DFT results

Formula  Symmetry  Case  Theory  Remark  Result
a-InGaZnO4 at a low density of 5.53 g/cm³  -  O atom (of those within 4 Å) whose 1s level changes most at an O vacancy (charge +2)  r2SCAN with half a core hole  such values missed their lab check; a learned potential made the glass; some sites include a lasting rearrangement of the glass  ⟨E_onset⟩ of the O K edge (mean of 16 sites, σ_abs = 0.25 Mb, broadening 1 eV, aligned to exp. ZnO peak) 531.68 eV; O K-edge onset (σ = 0.25 Mb, 1 eV broadening, calibrated to expt. ZnO peak, min. of 16 sites) 530.53 eV; highest O K-edge XAS onset energy among 16 sites (at a cross section of 0.25 Mb, broadened by 1 eV, aligned to the experimental ZnO peak) 533.21 eV; 1σ scatter of the O K-edge XAS onset over 16 sites 0.80 eV; center of gravity of the O K-edge absorption from 528 to 548 eV (mean of 16 sites, 1 eV broadening, energy scale calibrated to the measured ZnO peak) 538.64 eV; min E_centroid across 16 sites for O K-edge XAS (528–548 eV, 1 eV broadening, calibrated on the measured ZnO peak) 538.15 eV
YNiC2  Amm2, no. 38  r2SCAN-relaxed structure, a < b < c  HSE06 hybrid DFT  the lattice has imaginary phonons at 295 K in one or more functionals  ρλ along the a axis at constant λ 10.0 ×10⁻¹⁶ Ω m²; ρ₀λ product along b (constant mean free path approximation) 34.8 ×10⁻¹⁶ Ω m²; (ρ₀λ)_c, constant mean free path 104 ×10⁻¹⁶ Ω m²; resistivity × mean free path (constant MFP, based on direction-averaged conductivity) 21.7 ×10⁻¹⁶ Ω m²
amorphous SiO2 surface bearing 4.1 OH groups per nm²  -  reaction O-[C3H9Si]* + Si2Cl6 → O-Si(SiCl3)Cl2* + [C3H9Si]Cl at a full inhibitor layer of (dimethylamino)trimethylsilane (bound by SiMe3(NMe2) + H* → SiC3H9* + C2H7N; 2.8 per nm²), less one molecule per cell,, in-plane cell area 1.45 nm²  optB88-vdW//r2SCAN+rVV10  not checked against measurements; one patch of a glass that a learned potential made; the slab has a lower form  ΔE_rxn (separated reactants → adsorbed products) 0.07 eV; E(separated products) − E(separated reactants) 0.21 eV
amorphous indium gallium zinc oxide with an atomic ratio of In:Ga:Zn = 3:1:2  -  O atom (of a hydroxyl; neighbours Ga at 1.91 Å (which has 4 O), Zn at 1.92 Å (4 O); H at 0.988 Å; 0.99 Å from the defect) at interstitial H (charge +1; as a hydroxyl; nearest metals Zn at 2.2 Å, Ga at 2.5 Å, Ga at 2.8 Å, Zn at 2.8 Å and In at 3.0 Å)  r2SCAN with half a core hole  such values missed their lab check; a learned potential made the glass  shift in the O K-edge absorption threshold with respect to the same atom without the defect 1.00 eV; O K-edge NEXAFS centroid shift referenced to the same atom without the defect 1.08 eV